{"formula": "isolated Mo adatom at a close-packed step edge of Pt(100)", "xc": "RPBE", "remark": "the same calculation in r2SCAN+rVV10 missed its lab check on barriers; the adatom is metastable, as it's lower once it enters or rearranges the surface; it may sink or react before it hops; functionals disagree on its spin", "hopping barrier on the upper terrace [eV]": 1.622, "hopping barrier along the step's foot [eV]": 1.004, "barrier for descending the step by a hop, from its upper edge [eV]": 1.637, "Ehrlich-Schwoebel barrier by a hop (descent saddle less terrace saddle) [eV]": 0.247, "barrier for descending the step by exchange, from its upper edge [eV]": 0.144, "Ehrlich-Schwoebel barrier by exchange (descent saddle less terrace saddle) [eV]": -1.247}
{"formula": "a single Ir adatom at a B step (with a triangular microfacet) of Mg(0001)", "xc": "PBEsol", "remark": "the same calculation in r2SCAN+rVV10 missed its lab check on barriers; the search for paths was incomplete; the adatom is metastable, as it's lower once it enters or rearranges the surface; it may sink or react before it hops", "hopping barrier on the upper terrace [eV]": 0.146, "hopping barrier along the step's foot [eV]": 0.221}
{"formula": "lone Fe adatom on stepped Au(111) at the B step (triangular microfacet)", "xc": "PBEsol", "remark": "the same calculation in r2SCAN+rVV10 missed its lab check on barriers", "hopping barrier on the upper terrace [eV]": 0.078, "hopping barrier along the step's foot [eV]": 0.418, "barrier for descending the step by a hop, from its upper edge [eV]": 0.579, "Ehrlich-Schwoebel barrier by a hop (descent saddle less terrace saddle) [eV]": 0.423, "barrier for descending the step by exchange, from its upper edge [eV]": 0.073, "Ehrlich-Schwoebel barrier by exchange (descent saddle less terrace saddle) [eV]": -0.083}
{"formula": "isolated Pd adatom at a close-packed step of the Pd(100) surface", "xc": "PBEsol", "remark": "the same calculation in r2SCAN+rVV10 missed its lab check on barriers", "hopping barrier on the upper terrace [eV]": 0.833, "hopping barrier along the step's foot [eV]": 0.515, "barrier for descending the step by a hop, from its upper edge [eV]": 1.123, "Ehrlich-Schwoebel barrier by a hop (descent saddle less terrace saddle) [eV]": 0.314, "barrier for descending the step by exchange, from its upper edge [eV]": 0.919, "Ehrlich-Schwoebel barrier by exchange (descent saddle less terrace saddle) [eV]": 0.111}